Calculated properties

We ran r²SCAN+rVV10//rev-vdW-DF2 on adsorbed Mo(PF₃)₆ on the Mo–Si-terminated t-MoSi₂(110) surface (t = tetragonal) (remark: the same calculation in rev-vdW-DF2 missed its lab check on binding energies) and found that its harmonic-oscillator adsorption free energy at 10 Pa, 200 °C is 0.62 eV, its harmonic-oscillator adsorption free energy at 10 Pa, 300 °C is 0.89 eV and its harmonic-oscillator adsorption free energy at 10 Pa, 400 °C is 1.17 eV.
We ran rev-vdW-DF2 on Al(dmap)I2 adsorbed on Al-terminated Ni2Al3(10-11) (dmap: 1-dimethylamino-2-propoxide) (remark: this method missed its lab check on binding energies; some starts fell apart, so it may be short-lived) and found that its harmonic-oscillator adsorption free energy at 10 Pa, 200 °C is -0.64 eV, its harmonic-oscillator adsorption free energy at 10 Pa, 300 °C is -0.35 eV and its harmonic-oscillator adsorption free energy at 10 Pa, 400 °C is -0.06 eV.
We ran rev-vdW-DF2 on Al(C2H5)2(hfac) adsorbed on Al/Cu-terminated θ-CuAl2(101) (hfac: hexafluoroacetylacetonate) (remark: this method missed its lab check on binding energies) and found that its harmonic-oscillator adsorption free energy at 10 Pa, 200 °C is -0.25 eV, its harmonic-oscillator adsorption free energy at 10 Pa, 300 °C is 0.08 eV and its harmonic-oscillator adsorption free energy at 10 Pa, 400 °C is 0.41 eV.
We ran r²SCAN+rVV10//rev-vdW-DF2 on the SiCl₃N(CH₃)₂/HfSi(210) adsorption system (Si-terminated surface, crystal axes chosen so that b < c < a) (remark: the same calculation in rev-vdW-DF2 missed its lab check on binding energies) and found that its harmonic-oscillator adsorption free energy at 10 Pa, 200 °C is 0.46 eV, its harmonic-oscillator adsorption free energy at 10 Pa, 300 °C is 0.75 eV and its harmonic-oscillator adsorption free energy at 10 Pa, 400 °C is 1.04 eV.
We ran optB88-vdW//rev-vdW-DF2 on CH3F adsorbed on Si-terminated ZrSi2(021) (axes c < a < b) (remark: the same calculation in rev-vdW-DF2 missed its lab check on binding energies) and found that its harmonic-oscillator adsorption free energy at 10 Pa, 200 °C is 0.72 eV, its harmonic-oscillator adsorption free energy at 10 Pa, 300 °C is 0.92 eV and its harmonic-oscillator adsorption free energy at 10 Pa, 400 °C is 1.13 eV.
When SiBrI₃/C49-TiSi₂(021) (Si-terminated, a < c < b) is calculated with optB88-vdW//rev-vdW-DF2 (remark: the same calculation in rev-vdW-DF2 missed its lab check on binding energies; some starts fell apart, so it may be short-lived), the harmonic-oscillator adsorption free energy at 10 Pa, 200 °C is 0.63 eV, the harmonic-oscillator adsorption free energy at 10 Pa, 300 °C is 0.90 eV and the harmonic-oscillator adsorption free energy at 10 Pa, 400 °C is 1.17 eV.